r2SCAN molecular dynamics gives a recoiling Ga atom in GaSb [F$\bar{4}$3m] (PKA bonded to 4 Sb, 144-atom supercell, 0 K, recoil along [-1 1 0.2], 43° from the direction to a bonded neighbor, impact parameter 0.6 Å relative to the Ga atom 4.3 Å ahead) a greatest distance of the primary recoil atom from its original site for an initial kinetic energy of 6.91 eV of 3.62 Å, a greatest distance of the primary recoil atom from its original site for an initial kinetic energy of 7.57 eV of 5.53 Å and a greatest distance of the primary recoil atom from its original site for an initial kinetic energy of 8.29 eV of 5.50 Å.
r2SCAN molecular dynamics predicts that a recoiling Si atom in SiO$_2$ (α-quartz structure, PKA coordinated by 4 O, 180-atom supercell, T = 0 K, recoil direction ~3° from [0001] and 42° from the direction to a bonded neighbor, impact parameter 0.9 Å to the O atom 4.3 Å ahead) has a greatest distance of the primary recoil atom from its original site for an initial kinetic energy of 42.8 eV of 5.37 Å, a greatest distance of the primary recoil atom from its original site for an initial kinetic energy of 46.9 eV of 6.52 Å and a greatest distance of the primary recoil atom from its original site for an initial kinetic energy of 51.4 eV of 7.76 Å.